crystal, space group, case, functional, remark, result
Si2Te, No. 13, temperature: 300, r2SCAN+rVV10, without scattering by electrons, "r2SCAN-BTE phonon thermal conductivity at room temperature, maximised over all directions 15.36 W m⁻¹ K⁻¹; average LTC at room temperature excluding isotope scattering, from r2SCAN Boltzmann transport calculations 8.03 W m⁻¹ K⁻¹; κph,a (300 K, r2SCAN BTE) 15.21 W m⁻¹ K⁻¹; component of the lattice thermal conductivity tensor along b at room temperature (DFT-r2SCAN, BTE) 1.08 W m⁻¹ K⁻¹; c-axis κ_lat at room temperature from first-principles Boltzmann transport (r²SCAN) 6.66 W m⁻¹ K⁻¹"
Cu2ZnGeSeS3, No. 8, -, r2SCAN, -, "r2SCAN-BTE phonon thermal conductivity at room temperature, maximised over all directions 7.94 W m⁻¹ K⁻¹"
SrNd2O4, No. 227, -, r2SCAN, -, "r2SCAN-BTE phonon thermal conductivity at room temperature, maximised over all directions 10.70 W m⁻¹ K⁻¹"
ZnIn2SnSb4, I-42m, -, r2SCAN+rVV10, -, "r2SCAN-BTE phonon thermal conductivity at room temperature, maximised over all directions 11.24 W m⁻¹ K⁻¹"
TaI4, C2/m, -, r2SCAN+rVV10, -, "r2SCAN-BTE phonon thermal conductivity at room temperature, maximised over all directions 3.39 W m⁻¹ K⁻¹"
ZrSi2O6, No. 15, -, r2SCAN, -, "r2SCAN-BTE phonon thermal conductivity at room temperature, maximised over all directions 12.20 W m⁻¹ K⁻¹"
SnSeS, No. 14, -, r2SCAN+rVV10, -, "r2SCAN-BTE phonon thermal conductivity at room temperature, maximised over all directions 1.81 W m⁻¹ K⁻¹"
RuSn, No. 198, -, r2SCAN, -, "r2SCAN-BTE phonon thermal conductivity at room temperature, maximised over all directions 5.02 W m⁻¹ K⁻¹"
MgCdZn2Te4, No. 82, temperature: 300, r2SCAN, -, "r2SCAN-BTE phonon thermal conductivity at room temperature, maximised over all directions 7.16 W m⁻¹ K⁻¹; average LTC at room temperature excluding isotope scattering, from r2SCAN Boltzmann transport calculations 7.17 W m⁻¹ K⁻¹; Γ_4ph/Γ_total of heat-carrying phonons at room temperature (r2SCAN, BTE) 18.3 %; phonon mean free path at 50% cumulative lattice thermal conductivity at room temperature (BTE, r2SCAN) 198.9 nm; κph,a (300 K, r2SCAN BTE) 7.16 W m⁻¹ K⁻¹; component of the lattice thermal conductivity tensor along b at room temperature (DFT-r2SCAN, BTE) 7.16 W m⁻¹ K⁻¹"
Zn2VN3, No. 36, -, r2SCAN, -, "r2SCAN-BTE phonon thermal conductivity at room temperature, maximised over all directions 28.62 W m⁻¹ K⁻¹"
MgCdSe2, No. 33, temperature: 300, r2SCAN+rVV10, -, "r2SCAN-BTE phonon thermal conductivity at room temperature, maximised over all directions 4.63 W m⁻¹ K⁻¹; average LTC at room temperature excluding isotope scattering, from r2SCAN Boltzmann transport calculations 4.29 W m⁻¹ K⁻¹; Γ_4ph/Γ_total of heat-carrying phonons at room temperature (r2SCAN, BTE) 18.7 %; phonon mean free path at 50% cumulative lattice thermal conductivity at room temperature (BTE, r2SCAN) 106.8 nm; κph,a (300 K, r2SCAN BTE) 3.86 W m⁻¹ K⁻¹; component of the lattice thermal conductivity tensor along b at room temperature (DFT-r2SCAN, BTE) 4.08 W m⁻¹ K⁻¹"
HgCdO2, No. 12, -, r2SCAN, -, "r2SCAN-BTE phonon thermal conductivity at room temperature, maximised over all directions 16.61 W m⁻¹ K⁻¹"
calcium metagermanate wollastonite, No. 2, -, r2SCAN, -, "r2SCAN-BTE phonon thermal conductivity at room temperature, maximised over all directions 3.13 W m⁻¹ K⁻¹"
MgSnAsP, I212121, -, r2SCAN, -, "r2SCAN-BTE phonon thermal conductivity at room temperature, maximised over all directions 13.89 W m⁻¹ K⁻¹"
AgMg2AlS4, I-42m, -, r2SCAN+rVV10, -, "r2SCAN-BTE phonon thermal conductivity at room temperature, maximised over all directions 3.79 W m⁻¹ K⁻¹; isotope effect P = κ_pure/κ_nat − 1 on the lattice thermal conductivity at room temperature in vdW-corrected r2SCAN 1.0 %"
GaAlO3, No. 148, "temperature: 300, grain: 20", r2SCAN, -, "r2SCAN-BTE phonon thermal conductivity at room temperature, maximised over all directions 17.47 W m⁻¹ K⁻¹; average LTC at room temperature excluding isotope scattering, from r2SCAN Boltzmann transport calculations 16.04 W m⁻¹ K⁻¹; Γ_4ph/Γ_total of heat-carrying phonons at room temperature (r2SCAN, BTE) 3.6 %; phonon mean free path at 50% cumulative lattice thermal conductivity at room temperature (BTE, r2SCAN) 65.3 nm; κph,a (300 K, r2SCAN BTE) 15.14 W m⁻¹ K⁻¹; component of the lattice thermal conductivity tensor along b at room temperature (DFT-r2SCAN, BTE) 15.14 W m⁻¹ K⁻¹"
Cd3ZnS4, No. 215, -, r2SCAN, -, "r2SCAN-BTE phonon thermal conductivity at room temperature, maximised over all directions 10.66 W m⁻¹ K⁻¹"
Al2Si2O7, No. 14, -, r2SCAN, -, "r2SCAN-BTE phonon thermal conductivity at room temperature, maximised over all directions 21.19 W m⁻¹ K⁻¹"
rhombohedral aluminum carbide, No. 166, -, r2SCAN+rVV10, -, "r2SCAN-BTE phonon thermal conductivity at room temperature, maximised over all directions 29.50 W m⁻¹ K⁻¹; isotope effect P = κ_pure/κ_nat − 1 on the lattice thermal conductivity at room temperature in vdW-corrected r2SCAN 0.18 %"
hafnon (hafnium silicate), -, -, r2SCAN, -, "r2SCAN-BTE phonon thermal conductivity at room temperature, maximised over all directions 22.25 W m⁻¹ K⁻¹; r2SCAN gain in phonon thermal conductivity at room temperature with all elements monoisotopic 0.68 %"
NaAlPH, P63mc, -, r2SCAN+rVV10, -, "r2SCAN-BTE phonon thermal conductivity at room temperature, maximised over all directions 6.67 W m⁻¹ K⁻¹"
α-silver gallium oxide, No. 166, temperature: 300, r2SCAN, -, "r2SCAN-BTE phonon thermal conductivity at room temperature, maximised over all directions 28.84 W m⁻¹ K⁻¹; average LTC at room temperature excluding isotope scattering, from r2SCAN Boltzmann transport calculations 23.63 W m⁻¹ K⁻¹; Γ_4ph/Γ_total of heat-carrying phonons at room temperature (r2SCAN, BTE) 13.9 %; phonon mean free path at 50% cumulative lattice thermal conductivity at room temperature (BTE, r2SCAN) 42.9 nm; κph,a (300 K, r2SCAN BTE) 20.56 W m⁻¹ K⁻¹; component of the lattice thermal conductivity tensor along b at room temperature (DFT-r2SCAN, BTE) 20.56 W m⁻¹ K⁻¹"
Rb2CuTaTe4, No. 70, -, r2SCAN+rVV10, -, "r2SCAN-BTE phonon thermal conductivity at room temperature, maximised over all directions 0.71 W m⁻¹ K⁻¹"
CuBe2AlTe4, No. 121, -, r2SCAN+rVV10, -, "r2SCAN-BTE phonon thermal conductivity at room temperature, maximised over all directions 19.58 W m⁻¹ K⁻¹"
LaRhO3 (lanthanum rhodate), No. 62, -, r2SCAN, -, "r2SCAN-BTE phonon thermal conductivity at room temperature, maximised over all directions 6.39 W m⁻¹ K⁻¹"
ZnBe3Se4, No. 160, -, r2SCAN, -, "r2SCAN-BTE phonon thermal conductivity at room temperature, maximised over all directions 31.80 W m⁻¹ K⁻¹"
Ba3Al2N4, No. 52, -, r2SCAN, -, "r2SCAN-BTE phonon thermal conductivity at room temperature, maximised over all directions 5.53 W m⁻¹ K⁻¹"
Cu2CdGeTeS3, No. 8, -, r2SCAN+rVV10, -, "r2SCAN-BTE phonon thermal conductivity at room temperature, maximised over all directions 3.93 W m⁻¹ K⁻¹"
AuPO4 (gold(III) phosphate), No. 15, -, r2SCAN, -, "r2SCAN-BTE phonon thermal conductivity at room temperature, maximised over all directions 17.44 W m⁻¹ K⁻¹; r2SCAN gain in phonon thermal conductivity at room temperature with all elements monoisotopic 0.04 %"
La6UO12, No. 148, -, r2SCAN, -, "r2SCAN-BTE phonon thermal conductivity at room temperature, maximised over all directions 5.01 W m⁻¹ K⁻¹"
rucklidgeite (PbBi2Te4), No. 166, -, r2SCAN+rVV10, -, "r2SCAN-BTE phonon thermal conductivity at room temperature, maximised over all directions 1.55 W m⁻¹ K⁻¹"
ilmenite-type zinc metastannate, No. 148, -, r2SCAN, -, "r2SCAN-BTE phonon thermal conductivity at room temperature, maximised over all directions 7.61 W m⁻¹ K⁻¹"